Calculated properties

Formula, Symmetry, Method, Calculated band gap [eV]
GaVSi, Cmcm, r2SCAN+D4, 0.00